Calculated properties

BaSi2O2N2 (Pbcn) was studied in DFT-r2SCAN, where its valence-band separation Ev1 − Ev2 equals 0.00 eV.

orthorhombic Cs3VO2S2 (Imm2, orthorhombic) was studied in r2SCAN+rVV10, where its valence-band separation Ev1 − Ev2 equals 0.01 eV.

cubic TiMnCoSi (F-43m, cubic) was studied in DFT-r2SCAN, where its valence-band separation Ev1 − Ev2 equals 0.00 eV.

Within r2SCAN+rVV10, triclinic C10H7O5W (P-1, triclinic) is found to have a valence-band separation Ev1 − Ev2 of 0.02 eV.